cubic CrIr3 (Pm-3m, no. 221) (+3% uniaxial deformation along [111]) was studied in SCAN, where its magnetic moment equals 0.36 μ_B/atom.

Ag2ZnIn (Cmmm) was studied in HSE06 (remark: without LO-TO splitting), where its highest phonon wavenumber at q = 0 (without LO–TO splitting) equals 163 cm^-1.

Within HSE06+D3(BJ), rhombohedral magnesium telluride (MgTe) (R-3m, no. 166) ((0001)-plane biaxial strain: +1%, cell clamped out of plane) is found to have a lowest zone-center optical phonon frequency (negative if imaginary) of 63.54 cm^-1.

tetragonal ordered In0.75Ga0.25Bi (I-42m, no. 121) was studied in HSE06 (remark: doubtful: it includes the strain energy of another functional's geometry), where its formation energy equals -0.06 eV/atom.

Within PBEsol, BaZn4GeSi2 (P4/mmm) is found to have a volume of 18.8 A^3/atom.

cubic lithium hexafluoroantimonate(V) (LiSbF6) (Fm-3m, no. 225) was studied in PET-MAD-S 1.6 (machine-learned potential), where its lowest zone-center optical phonon frequency (negative if imaginary) equals -66.06 cm^-1.

hexagonal Y2Co2Te (P-6m2, no. 187) was studied in r2SCAN (remark: doubtful; without LO-TO splitting), where its highest phonon wavenumber at q = 0 (without LO–TO splitting) equals 270 cm^-1.

Within r2SCAN, InAl2As2Sb (P3m1) is found to have a CBM effective mass of 0.08 m0.

Within PBEsol, Cs2Li2TiTe4 (C222) is found to have a CBM effective mass of 1.67 m0.

Within PET-OMAD-S (machine-learned potential), orthorhombic Ca3MgAsSe2Cl (Immm, no. 71) is found to have a volume of 24.0 A^3/atom.

cubic LuNi (Pm-3m, no. 221) (fixed ScNi cell) was studied in r²SCAN+rVV10, where its magnetic moment equals 0.00 μ_B/atom.

BaCuZn3 (I4mm) was studied in PBEsol, where its volume equals 20.2 A^3/atom.

Within SevenNet-0 (machine-learned potential), Ti2ZnGa (P4/mmm) (remark: without LO-TO splitting) is found to have a highest phonon wavenumber at q = 0 (without LO–TO splitting) of 231 cm^-1.

Within HSEsol, ZrPtSn (P-62m) is found to have a volume of 19.3 A^3/atom.

Within AM05, trigonal Ta2Nb2CN (P3m1, no. 156) is found to have a formation energy of -0.84 eV/atom.

Within SevenNet-l3i5 (machine-learned potential), rhombohedral In3Ga3AlP7 (R3m, no. 160) is found to have an elastic stiffness coefficient c44 of 31.08 GPa, an isotropic Poisson ratio (VRH) of 0.257, a Vickers hardness H_V from an empirical formula of 5.304 GPa, a speed of sound (longitudinal, polycrystalline) of 5.124 km/s, a transverse sound velocity v_t of the polycrystalline aggregate of 2.930 km/s and a Θ_D (elastic) of 340.3 K.